| Compound | Symmetry | System | Theory | Remark | Surface energy [J/m2] |
|---|---|---|---|---|---|
| KFeAgF6(100) slab | C2 | film thickness 8.8 Å | HSE06 | - | 0.3 |
| Ni2CuAl4 | Amm2 | (010) surface, 4.1 Å film | HSE06 | doubtful: it includes the strain energy of another functional's geometry | 2.0 |
| Mn2Ga2Sn(0001) slab | P-3m1 | film thickness 5.0 Å | LDA | doubtful: it includes the strain energy of another functional's geometry | 1.8 |
| Y3IrNi2Al3(10-10) slab | P-62m | film thickness 12.1 Å | PET-OMat-S (machine-learned potential) | - | 1.3 |
| TiV2NiSi2(11-20) slab | R-3m | film thickness 3.7 Å | r2SCAN+rVV10 | doubtful: it includes the strain energy of another functional's geometry | 1.8 |
| Rh5Ge3(100) slab | Pbam | film thickness 13.5 Å | optPBE-vdW | doubtful: it includes the strain energy of another functional's geometry | 1.5 |
| Pt4Ni3Ga(100) slab | I4/mmm | film thickness 9.6 Å | PET-OMat-S (machine-learned potential) | - | 1.9 |
| Ta4WRu(110) slab | P4/mmm | film thickness 9.0 Å | MS-B86bl | doubtful: it includes the strain energy of another functional's geometry | 2.9 |
| TiGa | I41/amd | (001) surface, 9.6 Å film | r²SCAN | - | 1.5 |
| Pd2Te | I4/mmm | (001) surface, 16.5 Å film | PET-MAD-S 1.6 (machine-learned potential) | - | 1.0 |
| rock-salt AgBr(001) slab | Fm-3m | film thickness 14.2 Å | PET-MAD-S 1.6 (machine-learned potential) | - | 0.2 |
| Mo2IrNiGe2(001) slab | P-4m2 | film thickness 12.6 Å | PBEsol | - | 1.7 |
| AgIn2AsSe2(100) slab | I-4m2 | film thickness 8.5 Å | GAM | - | 0.3 |
| Ta2NbAsP2 | Amm2 | (010) surface, 14.9 Å film | r²SCAN | - | 2.7 |
| LaFeCN(100) slab | P4/nmm | film thickness 9.0 Å | r2SCAN+rVV10 | - | 2.1 |
| La3GaSi(010) slab | P2_1/m | film thickness 9.7 Å | optB88-vdW | doubtful: it includes the strain energy of another functional's geometry | 1.0 |